Simulation summary

Task: estimate the HSE06 ΔSCF on r²SCAN+rVV10 geometries result for a surface Hf atom (bonded to 6 O and H; 1.6 Å below the adsorbate-free surface's top heavy atom) beside the adsorbed product of the step O-Hf(NEtMe)3* → O-HfH(NEtMe)2* + MeN=CHMe (earlier: Hf(NEtMe)4 binds at O-H and loses NEtMe as HNEtMe) on hydroxylated monoclinic HfO₂(1̄11) surface (2.3 terminal OH/nm², 2.3 bridging OH/nm²) (adsorbate coverage of 0.76 per nm²) (remark: its lab check passed, but had no case like this; its calibration, in a metal, may not carry over; the product may have lower forms; less sure for a transition metal in a compound).
Answer: Hf 4f7/2 core-level binding energy (CLBE, from the surface's pre-adsorption vacuum level, aligned to one measured peak) 21.29 eV